DFT results

[PET-OMat-S (machine-learned potential)] ScInN2 in R-3m, v_Sc^×, -2% equibiaxial strain in (0001) ∥ cubic {111}, supercell size: 28 atoms, pure elemental reservoirs: formation energy = 8.20 eV
[PBEsol] K4ZnP2 in R-3m: formation energy from the elements = -0.38 eV per atom
[PBEsol] BaSi2, (11-20) film, about 10 Å thick, with Ca for the outermost Ba: work function φ = 3.96 eV
[PBEsol] Ca3GeO in Imma, As substituting for Ge, 1 in 6: a = 6.593 Å, b = 9.349 Å, lattice parameter c = 6.620 Å, ⟨d⟩ from the doped site to its 12 NNs = 3.331 Å, relative variation of the volume per atom = -0.437 %
[PBE] Pt2AgZn in P4/mmm, (110) surface plane, 8.1-Å-thick slab: work function φ = 4.84 eV
[HSEsol] YAlO3 in R-3c: calculated energy gap = 6.74 eV
[r2SCAN] YH3O3 in P63, Ca_Y, substitution level 1/4 (remark: doubtful: the moment doesn't fit the electron count, so bands are partly filled on this k-mesh): total magnetic moment per cell = 0.721 μB, maximum spin magnetic moment on a single atom = 0.061 μB
[PBE] BiSbSe3 in Cc, (010) surface, 7.5 Å film (remark: doubtful: it includes the strain energy of another functional's geometry): surface energy σ = 0.17 J m⁻²
[MACE-MPA-0 (machine-learned potential)] CuGaO2 in Pna21: formation energy from the elements = -1.32 eV per atom
[PBE+D3(BJ)] InSbSeTe2 in R3m, As_Te (6-fold site), substitution level 1/14: energy of substitution = 0.78 eV
[HSE06@PBE] wurtzite AlP, (11-20) surface plane, 5.8-Å-thick slab: calculated smallest direct gap = 2.285 eV [measured: bulk AlP (zincblende, F-43m): smallest direct gap = 3.62 eV (300 K, excitonic gap, photoluminescence)]
[r2SCAN] Ta2W4C3N3 in Cm: calculated density = 15.41 g/cm³, average distance from each atom to its closest neighbor = 2.191 Å, a = 5.844 Å, b = 5.696 Å, lattice parameter c = 7.751 Å, β angle of the conventional unit cell = 100.9 °